Formula & System & Theory & Remark & (-1/-2) charge transition level above the a-SiO$_{2}$ VBM [eV] & (-1/-2) charge transition level below the CBM of amorphous SiO$_{2}$ [eV] \\
\hline
an O vacancy near the interface of SiO2 on 4H-SiC(1-100) & 4.6 Å into the amorphous SiO2 from interface 2, at a site bonded to 2 Si & HSE06 hybrid DFT & one site in one model; one charge is only metastable; this method missed its lab check & 6.21 & 1.26 \\